Simulation summary

* hexagonal YCu₂Al₃ in P6/mmm: PET-OMAD-S (machine-learned potential) min. optical phonon freq. at Γ (imag. as negative) 124.2 cm^-1
* tetragonal Mg₆AlGe in P4/mmm: DFT (PBEsol) min. optical phonon freq. at Γ (imag. as negative) 92.59 cm^-1
* orthorhombic Na₃HF₂ in Immm, -0.8% uniaxial strain along [001]: DFT (PBEsol) min. optical phonon freq. at Γ (imag. as negative) 152.3 cm^-1, average electronic part of the relative permittivity 2.231, n∞ (orientational average) 1.494
* monoclinic Cu₂CdSnSTe₃ in Cm, at 1.5 GPa: DFT (PBEsol) min. optical phonon freq. at Γ (imag. as negative) 41.17 cm^-1
* hexagonal Hf₂N₂Se in P6₃/mmc, +1.5% biaxial strain in the (0001) plane, other dimensions held: PET-OMat-S (machine-learned potential) min. optical phonon freq. at Γ (imag. as negative) 49.10 cm^-1
* cubic Hg₃CdTe₄ in P4̄3m: DFT (PBEsol) min. optical phonon freq. at Γ (imag. as negative) 18.46 cm^-1, average lattice thermal conductivity at room temperature 1.620 W m⁻¹ K⁻¹, directionally averaged lattice thermal conductivity at room temperature without isotope scattering 1.626 W m⁻¹ K⁻¹
* hexagonal HfCoP in P6̄m2: MACE-MPA-0 (machine-learned potential) min. optical phonon freq. at Γ (imag. as negative) 125.8 cm^-1
* Ta2Co3Cu in R-3m: r2SCAN meta-GGA (remark: doubtful: the cells may be in different spin or electronic states, so their differences needn't come from the stated change) min. optical phonon freq. at Γ (imag. as negative) -74.84 cm^-1
* trigonal LiZrSe₂ in P3̄m1, -1.5% uniaxial strain along [0001]: DFT (PBEsol) min. optical phonon freq. at Γ (imag. as negative) 147.6 cm^-1
* Zr2PdSb3 in P-4m2: HISS min. optical phonon freq. at Γ (imag. as negative) 55.16 cm^-1
* tetragonal La₃ZnN₃ in P4/mmm: DFT (PBEsol) min. optical phonon freq. at Γ (imag. as negative) 94.06 cm^-1
* trigonal ZrTaSnS₆ in P3m1, at 1 GPa: r2SCAN+D3(BJ) min. optical phonon freq. at Γ (imag. as negative) 27.06 cm^-1
* orthorhombic Cu₂InGaSe₂S₂ in Fmm2, -2.25% uniaxial strain along [010]: r2SCAN meta-GGA min. optical phonon freq. at Γ (imag. as negative) 60.91 cm^-1
* hexagonal Ta₂IrAl₃ in P6₃/mmc: SevenNet-l3i5 (machine-learned potential) min. optical phonon freq. at Γ (imag. as negative) 52.01 cm^-1
* trigonal Rh₃P₃I₅Cl in P31m: rVV10 min. optical phonon freq. at Γ (imag. as negative) 41.08 cm^-1
* monoclinic CaLaAgTe₃ in P2₁/m: r2SCAN meta-GGA min. optical phonon freq. at Γ (imag. as negative) 36.51 cm^-1, average lattice thermal conductivity at room temperature 1.215 W m⁻¹ K⁻¹, directionally averaged lattice thermal conductivity at room temperature without isotope scattering 1.224 W m⁻¹ K⁻¹